Compound & Space group & Case & Method & Remark & Result \\
\hline
WCl$_5$ + PH$_3$ → W(PH$_2$)Cl$_4$ + HCl (gas-phase protonolysis) & - & - & ωB97M-V//ωB97X-D3(BJ) & this method missed its lab check on activation energies; strong spin-orbit coupling is left out & Δ‡H at 298 K (doublet PES, referenced to separated reactants) 69.4 kJ/mol \\
single Pd adatom on the Al(100) surface & - & - & RPBE & the same calculation in r2SCAN+rVV10 missed its lab check on metal adatoms; the adatom is partly embedded, or the surface buckles under it & adsorption energy referenced to the isolated gas-phase atom (negative if bound) -4.404 eV \\
BAs (space group F-43m) doped with Be to 2.3×10²¹ cm⁻³ (6.25% substitution of B) & - & neutral dopants on a regular lattice, r2SCAN cell of the dopant-free crystal & DFT (r2SCAN) & the same calculation in HSE06 missed its lab check & spin-orbit-induced change in the Drude effective mass of the dopant-free host with the same number of holes in rigid bands 6 % \\
SiH$_4$* dissociation into SiH$_3$* and H* on the Si-terminated (112) surface of tetragonal WSi$_2$ with 16.9 preadsorbed F atoms per nm² & - & periodic surface cell of 1.24 square nanometres & rev-vdW-DF2 & not checked against measurements; the surface itself rearranges; the layer rearranges into a lower form than its reference; the layer rearranges into a higher form than its reference, and a lower one may exist; the layer has a lower arrangement that the search missed; may include a further rebuilding of the surface & reaction energy with each species adsorbed separately 0.28 eV \\
4H-SiC & P6$_3$mc & complex formed by a B dopant on a C site and an O dopant on a C site, 4H polytype, charge 0, Cs symmetry, atom: the defect's O, with 3 Si as neighbours & DFT (r2SCAN) & - & on-site IFC along the stiffest principal axis (rest of the lattice fixed) 16.3 eV/Å²; on-site force constant along the intermediate principal axis (all other atoms fixed) 13.0 eV/Å²; on-site IFC (softest axis, other atoms fixed) 6.63 eV/Å² \\
Zn replacing Si at the (131) twin boundary in C54-phase TiSi$_2$ & - & on the Si site 1.4 Å from the boundary plane, 1 solute atom per 0.73 nm², a < b < c setting & DFT (r2SCAN) & not checked against measurements & impurity segregation energy with respect to a substitutional lattice site in bulk TiSi$_2$ (negative if bound) -0.40 eV \\
amorphous ternary oxide containing indium and gallium in a mole ratio of 2 to 1 & - & O atom (bonded to 3 In and 1 Ga; 3.71 Å from the defect) at an O vacancy holding one H (charge -1; as H on metal; the missing O was bonded to 2 In and 1 Ga; nearest metals Ga at 1.8 Å, In at 2.0 Å, In at 2.4 Å, In at 3.4 Å and In at 3.5 Å) & DFT (r2SCAN) & such values missed their lab check; a learned potential made the glass; it may ionize in a larger cell; metals trap two of the electrons, and in HSE06 such forms are almost never as stable as charge +1; includes a lasting rearrangement of the glass; the sign means little, as η is near 1 & ¹⁷O quadrupole coupling constant (C_Q) 0.89 MHz; EFG asymmetry parameter η 0.90 \\
amorphous ternary oxide containing gallium and zinc in a mole ratio of 1 to 2 & - & O atom (bonded to 3 Ga; 2.31 Å from the defect) at an O vacancy (charge 0; the missing O was bonded to 2 Ga and 1 Zn; nearest metals Zn at 1.5 Å, Ga at 1.9 Å, Ga at 2.4 Å, Ga at 2.9 Å and Zn at 3.2 Å) & LAK on r2SCAN geometries & such values missed their lab check; a learned potential made the glass; includes a lasting rearrangement of the glass & ¹⁷O quadrupole coupling constant (C_Q) 5.19 MHz \\
amorphous In-Ga-Zn oxide (In:Ga:Zn = 4:1:1) & - & O atom (bonded to 2 In, 1 Ga and 1 Zn; 3.42 Å from the defect) at interstitial H (charge -1; as a hydroxyl; nearest metals Zn at 2.4 Å, In at 2.5 Å, Zn at 2.7 Å, In at 2.8 Å and In at 3.0 Å) & DFT (r2SCAN) & not checked against measurements; a learned potential made the glass; it may ionize in a larger cell; metals trap two of the electrons, and in HSE06 such forms are almost never as stable as charge +1; without the cell's charged background, about 0.2 eV higher per unit of positive charge; with the core hole its sign may differ & ΔE$_B$(O 1s, initial state) with respect to the pristine-film O average 0.02 eV; initial-state O 1s core-level binding energy shift relative to the same atom in the defect-free structure -0.14 eV \\
zinc-blende AlAs & F-43m & Ta dopant on an Al site, 1E20 defects/cc, defect charge +2, free-carrier scattering off & PBEsol (partly with r2SCAN force constants) + T-matrix and Boltzmann transport & the same calculation in r2SCAN missed its lab check on dopants that give free carriers; from a small supercell, whose images affect the defect strongly & average phonon-defect relaxation rate 1/τ at 0.5 THz, mass mismatch only 0.094 ns⁻¹; average phonon-defect relaxation rate 1/τ at 1 THz, mass mismatch only 2.7 ns⁻¹; average phonon-defect relaxation rate 1/τ at 1.5 THz, mass mismatch only 61 ns⁻¹; average phonon-defect relaxation rate 1/τ at 2 THz, mass mismatch only 110 ns⁻¹; average phonon-defect relaxation rate 1/τ at 3 THz, mass mismatch only 34 ns⁻¹; average phonon-defect relaxation rate 1/τ at 4 THz, mass mismatch only 32 ns⁻¹ \\
gaseous Co(NH2)(cod)⁺ & - & quartet, cation of: amido(1,5-cyclooctadiene)cobalt & PBE0-D3(BJ)//ωB97X-D3(BJ) & the doublet is spin-contaminated, so the true gap may differ much & E$_{el}$(doublet) − E$_{el}$(quartet) 0.39 eV \\
H diffusion along the coincidence interface of Ir(111) with Al-terminated α-Al2O3(0001) & - & matched at 3:1 surface cells, rotated by 30°, Al2O3 strained by -1.1% and -1.1% & DFT (r2SCAN) & this method missed its lab check; an idealized interface; the cell's two interfaces act on each other across the thin layer & energy barrier for interstitial hydrogen migration parallel to [-101] 0.22 eV; energy barrier for interstitial hydrogen migration parallel to [1-21] 0.22 eV \\
perovskite-phase SrZrO$_3$ with Zn occupying 1 of the Zr sites and La occupying 2 of the Sr sites in 8 formula units & - & most stable configuration found, fully relaxed cell, P1 symmetry & DD-PBE0 on r2SCAN+rVV10 geometries & not checked against measurements & computed electronic band gap 5.0 eV \\
bare Si0.5Ge0.5(100), with buckled dimers (p(2×2)) & - & surface Si atom (bonded to Si and Ge, and to O of the adsorbate; 0.6 Å below the adsorbate-free surface's top heavy atom) beside reacted O3 (split into 3 × O (on Si)), coverage 0.82 per nm² & HSE06 ΔSCF on r2SCAN+rVV10 geometries & one random arrangement of the alloy; other products may be lower; less sure, as electrons probably drifted into a level that the hole pulls down & BE(Si 2p3/2) relative to E$_{vac}$ of the surface prior to adsorption (single-line experimental calibration) 105.48 eV; binding energy offset of the silicon 2p3/2 photoemission peak from the substrate's own peak 1.25 eV \\
alpha-Al2O3 & R-3c & Hf on Al's site next to a vacancy of O, charge -2, spin 1/2, about C1 symmetry, nucleus: Al with 5 O at 1.85 to 2.13 Å, 2.59 Å from the atom with the most spin & r2SCAN on HSE06 geometries & the isotropic part lacks core polarization & isotropic ²⁷Al HFCC 60.8 MHz; axial part b of the aluminum-27 hyperfine interaction (A∥ = A$_{iso}$ + 2b) 7.36 MHz \\
amorphous ternary oxide containing gallium and zinc in a mole ratio of 2 to 1 & - & Zn atom (bonded to 4 O; to 3 O without the defect; 3.93 Å from the defect) at an O vacancy holding one H (charge +1; as H on metal; the missing O was bonded to 2 Ga and 1 Zn; nearest metals Ga at 1.7 Å, Zn at 3.0 Å, Ga at 3.0 Å, Ga at 3.2 Å and Ga at 3.5 Å) & LAK on r2SCAN geometries & such values missed their lab check; a learned potential made the glass; includes a lasting rearrangement of the glass & ⁶⁷Zn quadrupolar coupling constant C_Q 41.8 MHz \\
bare Ti(0001) & - & ordered monolayer of the phosphonic acid C18H39O3P (R-PO(OH)2 → RPO3H* + ½ H2, R = octadecyl), 3.37 molecules per nm², 1 per cell & BEEF-vdW on rev-vdW-DF2 geometries & not checked against measurements; r2SCAN+rVV10's magnetism here may be an artefact; a packing with broken molecules is lower, so the layer may not last; without spin, though the layer may be magnetic & energy change per molecule on reaction of the gas with the uncoated surface (negative if energy is released) -4.48 eV \\
cubic ZnS (F-43m) doped with Al on 3.12% of the Zn sites (8.0×10²⁰ cm⁻³) & - & without spin-orbit coupling, periodic arrangement of neutral dopant atoms, undoped bulk r2SCAN cell dimensions & DFT (r2SCAN) & the same calculation in HSE06 missed its lab check; the Fermi level is uncertain; the sampled k-points may miss some valleys & Fermi level position above the VBM 3.716 eV; shift of the absorption edge to higher energy 1.118 eV \\
sphalerite (ZnS) & - & complex formed by an Al dopant on a Zn site and a Na dopant on a Zn site, global-minimum configuration found for each charge state & DFT (r2SCAN) & not checked against measurements & lowest eigenvalue of the elastic dipole tensor in charge state 0 (positive for lattice expansion) 5.7 eV; second-largest principal component of the elastic dipole tensor for charge state 0 (positive if the defect expands the lattice) 5.9 eV; P$_1$ in the 0 charge state (elastic dipole principal values ordered P$_1$ ≥ P$_2$ ≥ P$_3$, positive for dilatation of the crystal) 7.0 eV \\
monoclinic (P21/c) Hf0.5Zr0.5O2 with Mg on 6.25% of the cation sites and Nb on 12.5% of the cation sites & - & stress-free, one quasi-random Hf13Zr13Nb4Mg2O64 cell & r2SCAN+rVV10 & - & effective coordination number around Mg 6.4; average bond distance of Mg to its bonded neighbors 2.154 Å; effective coordination number around O 3.4; average bond distance of O to its bonded neighbors 2.117 Å \\
reaction Co(CH3CH(CH2)CH3)(tmeda)Cl* → Co(tmeda)Cl* + CH3CH(CH2)CH3* on Al/Co-terminated CoAl(110) & - & tmeda: tetramethylethylenediamine & rev-vdW-DF2 & this method missed its lab check; a bond is so stretched that an adsorbate may be little more than its pieces; no saddle was found on the path; further bonds break past the saddle & energy of the highest point on the proposed path relative to the adsorbed reactant 0.10 eV \\
H_i defect in amorphous In-Sn oxide, cation ratio In:Sn = 9:1 & - & structure 2, 153 atoms per cell & hybrid DFT (HSE06) & a learned potential made the glass; not checked against measurements; the RPA puts such levels lower in energy; the trap may ionise in a larger cell & E$_{CBM}$ − ε(+1/-1), each charge state in its own ground-state site -1.12 eV \\
beta-Si$_3$N$_4$ & - & complex formed by an Al dopant on a Si site and Si on the N site, N site with 3 Si ligands, mean bond length 1.74 Å, net spin moment 0 μB when the charge is 0 and 1 μB when it is -1, metastable geometry at charge 0 & DFT (r2SCAN) & one charge is never the lowest (negative U); the pair isn't bound at some charges; such energies were too low in their lab check & photon energy of vertical emission on electron capture at charge 0, if radiative 1.34 eV; vertical photoionization energy for electron emission from charge state -1 3.73 eV; E$_{em}$^vert (h⁺ capture, initial q = -1) 1.26 eV; vertical optical transition energy for hole ionization at q = 0 3.64 eV \\
the gas-phase protolysis WH2Cp2 + HBr → WHCp2Br + H2 & - & - & transition-state theory with Eckart tunneling on PW6B95-D3(BJ)//ωB97X-D3(BJ) & the same calculation in ωB97M-V missed its lab check on rates & log₁₀ of the rate coefficient in cm³ molecule⁻¹ s⁻¹ at 100 °C in the high-pressure limit -24.9; log₁₀ of the rate coefficient in cm³ molecule⁻¹ s⁻¹ at 200 °C in the high-pressure limit -22.3; log₁₀ of the rate coefficient in cm³ molecule⁻¹ s⁻¹ at 300 °C in the high-pressure limit -20.6; log₁₀ of the rate coefficient in cm³ molecule⁻¹ s⁻¹ at 400 °C in the high-pressure limit -19.4 \\